First-principles data

With rSCAN, we obtain for Mg2Hg4Se3S3 in P1 (remark: doubtful: it includes the strain energy of another functional's geometry) a mixing energy relative to MgHg2S3 and MgHg2Se3 in the Imm2 structure of -3.286 meV atom⁻¹.